{"compound": "amorphous mixed oxide of indium, gallium and zinc in the atomic proportions 1:4:1", "system": "Ga atom (neighbours O at 1.82, 1.85, 1.88 and 1.88 Å; nearest metal Zn at 2.81 Å), defect-free, quenched sample 6", "method": "r²SCAN ΔSCF", "remark": "not checked against measurements; a learned potential made the glass", "Ga 2p BE shift vs. mean Ga BE of the defect-free film [eV]": -0.14}
{"compound": "non-crystalline In-Ga oxide of metal composition In:Ga = 1:2", "system": "Ga atom (neighbours O at 1.82, 1.95, 2.05 and 2.18 Å; H at 1.54 Å; nearest metal Ga at 2.74 Å; 1.54 Å from the defect) at an O vacancy holding one H (charge -1; as H on metal; the missing O was bonded to 1 In and 2 Ga; nearest metals Ga at 1.5 Å, In at 1.6 Å, Ga at 2.3 Å, Ga at 3.3 Å and In at 3.4 Å)", "method": "LAK ΔSCF on r²SCAN geometries", "remark": "not checked against measurements; a learned potential made the glass; metals trap two of the electrons, and in HSE06 such forms are almost never as stable as charge +1; without the cell's charged background, about 0.2 eV higher per unit of positive charge", "Ga 2p BE shift vs. mean Ga BE of the defect-free film [eV]": 0.14}
{"compound": "Al0.25Ga0.75N coherently grown on (0001)-oriented GaN", "system": "Ga atom (bonded to 3 N at 1.87 Å; 2.4 Å from the defect's centre; 1.7 Å into the Al0.25Ga0.75N from the interface at the Ga face (0001) of GaN) at an N vacancy (charge +3; 1.0 Å into the Al0.25Ga0.75N from the interface at the Ga face (0001) of GaN) in a stack", "method": "HSE06 ΔSCF", "remark": "atoms' shifts narrowly missed their lab check; one small model of the interface; the alloy is an ordered stand-in; includes this model's interface dipole", "Ga 2p BE shift (reference: mean line position inside defect-free GaN) [eV]": 2.09}
{"compound": "amorphous Ga2O3", "system": "Ga atom (neighbours O at 1.82, 1.88 and 1.92 Å; H at 1.54 Å; nearest metal Ga at 3.15 Å; 1.54 Å from the defect) at an O vacancy holding one H (charge -1; as H on metal; the missing O was bonded to 3 Ga; nearest metals Ga at 1.7 Å, Ga at 1.9 Å, Ga at 2.1 Å, Ga at 3.1 Å and Ga at 3.3 Å)", "method": "HSE06 ΔSCF on r²SCAN geometries", "remark": "not checked against measurements; a learned potential made the glass; metals trap two of the electrons; includes a lasting rearrangement of the glass; without the cell's charged background, about 0.2 eV higher per unit of positive charge", "Ga 2p BE shift vs. mean Ga BE of the defect-free film [eV]": -0.40}
{"compound": "non-crystalline In-Ga oxide of metal composition In:Ga = 3:1", "system": "Ga atom (neighbours O at 1.89, 1.90, 1.92, 2.10 and 2.19 Å; H at 1.88 Å; nearest metal Ga at 3.03 Å; 1.88 Å from the defect) at an O vacancy holding one H (charge -1; as H on metal; the missing O was bonded to 3 In and 1 Ga; nearest metals In at 1.9 Å, In at 2.0 Å, Ga at 2.1 Å, In at 2.7 Å and Ga at 3.7 Å)", "method": "r²SCAN ΔSCF", "remark": "not checked against measurements; a learned potential made the glass; it may ionize in a larger cell; metals trap two of the electrons, and in HSE06 such forms are almost never as stable as charge +1; without the cell's charged background, about 0.2 eV higher per unit of positive charge", "Ga 2p BE shift vs. mean Ga BE of the defect-free film [eV]": -0.04}
{"compound": "low-density amorphous InGaZnO4 (5.53 g/cm³)", "system": "nearest metal to an H on metal at an O vacancy holding one H (charge -1; with two electrons trapped on metals)", "method": "LAK ΔSCF on r²SCAN geometries", "remark": "not checked against measurements; a learned potential made the glass; without the cell's charged background, about 0.2 eV higher per unit of positive charge; some sites may ionize in a larger cell; some sites aren't minima in HSE06; some sites include a lasting rearrangement of the glass; most sites are probably less stable than at charge +1", "site-averaged Ga 2p CLS (15 Ga sites, site BE minus mean Ga BE in the defect-free film) [eV]": -0.02, "lowest Ga 2p chemical shift from the mean gallium binding energy in the defect-free film (15 sites where the atom is gallium) [eV]": -0.47, "highest gallium 2p binding-energy shift among the 15 sites occupied by gallium, with that element's mean in the defect-free film taken as zero [eV]": 0.84}
{"compound": "Al2O3/Al0.25Ga0.75N(0001) interface", "system": "Ga atom (bonded to 4 N at 1.86 to 2.00 Å; 1.9 Å from the defect's centre; 1.6 Å into the Al0.25Ga0.75N from the interface at the N face (000-1) of Al0.25Ga0.75N) at an N dangling bond (backed by three Ga) (charge -1; 1.0 Å into the Al0.25Ga0.75N from the interface at the N face (000-1) of Al0.25Ga0.75N) in a stack", "method": "HSE06 ΔSCF", "remark": "atoms' shifts narrowly missed their lab check; one small model of the interface; the glass has partly ordered", "Ga 2p BE shift (reference: mean line position inside defect-free Al0.25Ga0.75N) [eV]": -0.67}
{"compound": "non-crystalline Ga-Zn oxide of metal composition Ga:Zn = 5:1", "system": "Ga atom (neighbours O at 1.86, 1.87 and 1.93 Å; H at 1.53 Å; nearest metal Ga at 2.81 Å; 1.53 Å from the defect) at interstitial H (charge -1; as H on metal; nearest metals Ga at 1.5 Å, Zn at 2.2 Å, Ga at 2.7 Å, Ga at 3.0 Å and Ga at 3.3 Å)", "method": "HSE06 ΔSCF on r²SCAN geometries", "remark": "not checked against measurements; a learned potential made the glass; usually not the lowest form at this charge; includes a lasting rearrangement of the glass; without the cell's charged background, about 0.2 eV higher per unit of positive charge", "Ga 2p BE shift vs. mean Ga BE of the defect-free film [eV]": -0.01}